Computed values

PBE0-D3(BJ) predicts that the gas-phase reaction TiCl3Br → TiCl2Br + Cl has a R(Ti-Cl_LG) in the reactant, LG = leaving group of 2.163 Å, a total Wiberg-Mayer bond order to the dissociating ligand of 1.08, a relaxed force constant of the bond that breaks of 268 N/m, a Bader charge of the leaving ligand in the reactant of -0.52 e and a non-ZPE-corrected dissociation energy to fragments in their unrelaxed geometries of 405 kJ/mol. PBE0-D3(BJ) predicts that the gas-phase reaction TiCl3(OtBu) → TiCl2(OtBu) + Cl has a R(Ti-Cl_LG) in the reactant, LG = leaving group of 2.193 Å, a total Wiberg-Mayer bond order to the dissociating ligand of 0.98, a relaxed force constant of the bond that breaks of 244 N/m, a Bader charge of the leaving ligand in the reactant of -0.58 e and a non-ZPE-corrected dissociation energy to fragments in their unrelaxed geometries of 429 kJ/mol.